{"formula": "alpha-quartz silica", "sg": "P3221, No. 154", "case": "Tc_{Si}, total magnetic moment 1 μB for q = +2 and 2 μB for q = +1", "xc": "DD-r2SCAN", "ΔQ (+2/+1) [amu^½ Å]": 2.26, "largest atom displacement on changing charge state, +2/+1 [Å]": 0.26}
{"formula": "clean (110) surface of GaAs", "case": "C atom (bonded to 3 H and Ga; C-Ga 1.96 Å) of intact adsorbed GaMe3, adsorbate coverage of 0.74 per nm²", "xc": "r2SCAN on r2SCAN+rVV10 geometries", "remark": "at best metastable, as a reacted form is lower", "initial-state Bader charge of C (no core hole) [e]": -0.42, "q_Bader(C) with the core hole (hole charge included) [e]": -1.20, "Bader electrons gained by the adsorbate upon core-hole creation (overestimates the charge transfer)": 0.21}
{"formula": "surface reaction CHCHCCH(O)CH2CH2CCH* + O* ⟶ CHCHCCH(O)CH2CH2CC* + OH* on the Rh(100) slab", "xc": "harmonic transition-state theory on optB88-vdW//rev-vdW-DF2", "remark": "the same calculation in rev-vdW-DF2 missed its lab check on barriers", "log10 of the forward rate constant in s⁻¹ at 200 °C, per site at unit coverages": 0.4, "log10 of the forward rate constant in s⁻¹ at 300 °C, per site at unit coverages": 2.6, "log10 of the forward rate constant in s⁻¹ at 400 °C, per site at unit coverages": 4.1, "log10 of the reverse reaction rate per site in s⁻¹ at unit coverages and 300 °C": 2.4}
{"formula": "tetragonal molybdenum disilicide (MoSi2)", "sg": "I4/mmm, No. 139", "case": "free-standing (101) slab, 0.59 nm thick,, 6 atomic planes, both sides ending in Si 0.99 Å above the adjacent Mo plane as cut, ordered N overlayer adsorbed on the upper side at 7.4 atoms nm⁻², current in the [010] direction at 300 K", "xc": "RPBE on rescaled r2SCAN geometries", "remark": "not checked against measurements; partly reconstructed from the ideal cut; functionals differ widely on its moments", "ballistic Landauer conductance per unit width at μ − EF = -0.2 eV [G₀/nm]": 4.99, "ballistic Landauer conductance per unit width at μ − EF = -0.1 eV [G₀/nm]": 4.72, "ballistic Landauer conductance per unit width at μ − EF = +0.1 eV [G₀/nm]": 4.25, "ballistic Landauer conductance per unit width at μ − EF = +0.2 eV [G₀/nm]": 4.76}
{"formula": "α-Al2O3(0001) chlorinated to 5.1 terminal Cl and 5.1 bridging OH per nm²", "case": "C atom (in C9H24HfN3; bonded to 3 H and N; one of 3 alike) of the adsorbed product of the step O-H* + Hf(NEtMe)4 → O-Hf(NEtMe)3* + HNEtMe, adsorbate coverage of 0.73 per nm²", "xc": "PBEsol ΔSCF on r2SCAN+rVV10 geometries", "remark": "its lab check passed, but had no case like this; the product may have lower forms", "C 1s core ionization energy (relative to the vacuum level of the surface with no adsorbate, calibrated using one experimental peak) [eV]": 291.99}
{"formula": "Si on Ga's site near the interface of Si3N4 on the polar faces of GaN", "case": "5.9 Å into the GaN from interface 1, the Ga face, (0001), of GaN against Si3N4", "xc": "HISS", "remark": "one site in one model; shallow levels aren't counted", "stable charge state across the GaN band gap [e]": 1}
{"formula": "Si(110) with adsorbed H covering the rest of the surface", "case": "band of the antisymmetric Si-H stretch of SiH3 bonded to Si (one mode per cell) at the reacting site after the step Si2H6(g) → SiH3* + SiH3* (at two bonded surface atoms (bare Si and bare Ge)), in-plane cell area of 1.3 nm²", "xc": "r2SCAN+rVV10", "remark": "not checked against measurements; the product may have lower forms", "IR intensity per cell with the field normal to the surface [km/mol]": 5.7}
{"formula": "single Ta atom on unsupported 1H-phase MoTe2 monolayer with one substitutional O at an upper-face Te site", "xc": "RPBE on r2SCAN+rVV10 geometries", "remark": "not checked against measurements; the top is a crossing of two electronic states; the path crosses beside the opening", "penetration barrier through the sheet from the most stable site [eV]": 4.29}
{"formula": "β-Si3N4(0001) surface with 6.0 NH2 and 6.0 NH groups per nm²", "case": "etch step (*N)2(*NH)SiF + HF(g) + H2O(g) → (*N)(*NH)SiF2 + *NH + H2O(g) (HF breaking the Si-N back bond (to *N), with H2O as the proton's relay), surface area of 1.50 nm² per cell", "xc": "ωB97M-V//r2SCAN+rVV10 with a CCSD(T) cluster correction", "remark": "not checked against measurements", "E_coads of both molecules before reaction (negative if bound) [eV]": -1.18, "energy of the separated products relative to the separated reactants [eV]": 0.16, "reaction energy with products still adsorbed, relative to the separated reactants [eV]": -0.28}
{"formula": "cubic equiatomic iron-cobalt (CoFe)", "sg": "Pm-3m, No. 221", "case": "(112)[-1-11] shear loading, all other σij = 0", "xc": "DFT-PBEsol", "linear-elastic shear modulus [GPa]": 72}
{"formula": "bare AlN(10-10)", "case": "reaction AlCl3(g) → AlCl2* + Cl* (dissociative adsorption; AlCl2 goes to the N atom and Cl to the Al atom) at two top atoms that face each other across a trough (bare Al and bare N), in-plane supercell area of 1.23 nm²", "xc": "rev-vdW-DF2//r2SCAN+rVV10", "remark": "not checked against measurements", "binding energy of the reactant to the surface (negative if bound) [eV]": -4.09, "final-state energy referenced to the separated reactants [eV]": -3.92}
{"formula": "gaseous WCp(CO)(NO)", "case": "name: carbonyl(cyclopentadienyl)(nitrosyl)tungsten", "xc": "binary-encounter-Bethe (BEB) theory on G0W0 levels//ωB97X-D3(BJ)", "remark": "not checked against measurements; a ground state's spin is unsure", "Maxwellian EII rate coefficient at kT_e = 2 eV [m³/s]": 1.7e-15, "Maxwellian EII rate coefficient at kT_e = 3 eV [m³/s]": 9e-15, "Maxwellian EII rate coefficient at kT_e = 5 eV [m³/s]": 4.4e-14, "Maxwellian EII rate coefficient at kT_e = 10 eV [m³/s]": 1.9e-13}